MoReTe4 (P-6m2) was studied in PBE, where its density of states within about 0.2 eV of the Fermi level equals 0.512 states/eV per atom, its spin polarisation near the Fermi level equals 29.67 % and its largest spin moment on one atom equals 0.551 μB. YMgNa3Se4 (P-43m) was studied in PET-OMat-S (machine-learned potential), where its longitudinal speed of sound in a polycrystal equals 3.829 km/s, its transverse speed of sound in a polycrystal equals 1.473 km/s and its elastic Debye temperature equals 161.2 K. MgZn3Se4 (Pm-3m) was studied in LDA (remark: doubtful), where its density of states within about 0.2 eV of the Fermi level equals 0.259 states/eV per atom. InTaScC (P3m1) (P3m1 ordering, 17% unlike pairs) was studied in PET-MAD-S 1.6 (machine-learned potential), where its energy of formation equals -0.6 eV/atom.